Computed values

Crystal, Symmetry, Case, Functional, Volume [Å³/atom]
Cs₃TlF₄, #160, -2% (0001) biaxial strain, DFT-PBEsol, 25.3
Ag2HgGeSe2Te2, Fmm2, -3% uniaxial strain along [100], DFT-r2SCAN, 29.2